First-principles data

Calculations on the (211) face of W5Si3-type Cr5Si3 (treated as non-magnetic) with DFT (PBEsol) yield a surface energy of 2.79 J/m2.

With r2SCAN meta-GGA, we obtain for the (101) face of NbSi (space group Cmcm, #63) a work function of 4.37 eV.

Calculations on the (10-10) face of InAlO3 (space group P63/mmc, #194) with r2SCAN meta-GGA yield a surface energy of 1.17 J/m2.

Calculations on Cl_i in CuZn2AlSe4 (space group I-42m, #121) with r2SCAN, against HSE06's band edges yield a defect's donor level, below the conduction-band bottom of 1.61 eV, a defect's acceptor level, above the valence-band top of 1.02 eV and a defect's deepest level, from the nearer band edge of 1.02 eV.

With r2SCAN meta-GGA, we obtain for Ti64Ni (space group P-6m2, #187) (treated as non-magnetic) a density of 4.62 g/cm³, a cohesive energy of 4.65 eV/atom and a states at Fermi level of 0.962 per eV per atom.

With r2SCAN+rVV10, we obtain for Li4Zr3O8 (space group C2/m, #12) a net magnetic moment of 0.00 μB/atom.

Calculations on Ir2AlGe2 (space group P-3m1, #164) with r2SCAN meta-GGA yield a net magnetic moment of 0.00 μB/atom.

With r2SCAN meta-GGA, we obtain for the (51-2) surface of AgCdAlTe3 (space group Cm) a surface energy of 0.30 J/m2.

Calculations on Hf3Al3C (space group Fd-3m) with r2SCAN meta-GGA yield a formation energy of -0.59 eV/atom.

With r2SCAN+rVV10, we obtain for PKU-5 (Al4B6O15) a formation energy of -2.92 eV/atom.

Calculations on the (110) face of TiVN (space group P4/nmm, #129) with r2SCAN meta-GGA yield a work function of 4.03 eV.

With the study of doping limits (r2SCAN, against HSE06's band edges), we obtain for Li2MgSi (space group P-43m, #215) a n-type doping limit below the conduction-band bottom of 0.54 eV and a p-type doping limit above the valence-band top of -0.20 eV.

With band alignment (HSE06, as a correction to r2SCAN), we obtain for the (001) face of Hf3GeO8 (space group I-42m, #121) a barrier for electrons from cubic SiC by HSE06 of 1.88 eV, a barrier for holes from cubic SiC by HSE06 of 2.26 eV and a limiting barrier from cubic SiC by HSE06 at the most stable face of 1.88 eV.

Calculations on Zn3Ga2Se6 (space group R3) with HSE06 hybrid DFT yield a calculated band gap of 2.23 eV.

With r2SCAN meta-GGA, we obtain for Nb6C5 (space group Pmmm) a net magnetic moment of 0.00 μB/atom.

Calculations on PbGeS2 (space group Pmn21, #31) with the study of doping limits (r2SCAN+rVV10, against HSE06's band edges) yield a n-type doping limit below the conduction-band bottom of 0.888 eV.

With DFT (PBEsol), we obtain for NiRh3 (space group I4/mmm, #139) a volume of 12.8 Å³/atom.

Calculations on the (11-20) face of ScCrO3 (space group R-3, #148) (on: cation) with r2SCAN meta-GGA (remark: with the H2O split) yield an adsorption energy of H2O on a metal or metalloid ion of -2.45 eV and an adsorption energy of H2O on a metal or metalloid ion less that of NH3 of -0.78 eV.

Calculations on La5Bi4Te (space group Immm) with r2SCAN meta-GGA yield a volume of 36.4 Å³/atom.

Calculations on MgSnAsP (space group Cc, #9) with HSE06 hybrid DFT yield a calculated least direct gap of 1.65 eV, a calculated band gap with spin-orbit coupling of 1.61 eV, a density of 3.94 g/cm³ and an energy above competing phases of 2 meV/atom.

Calculations on YZn3P3 (space group Cmcm, #63) (treated as non-magnetic) with r2SCAN meta-GGA yield a density of 4.64 g/cm³ and a cohesive energy of 3.42 eV/atom.

With r2SCAN meta-GGA, we obtain for ErBiO3 (space group Ibca, #73) (remark: 4f levels left out) a calculated band gap of 2.62 eV.

Calculations on MoSeS (space group P63mc) with HSE06+D3 yield a net magnetic moment of 0.00 μB/atom.

Calculations on Ge2Te2Se (space group Fdd2, #43) with r2SCAN+rVV10 yield a net magnetic moment of 0.00 μB/atom.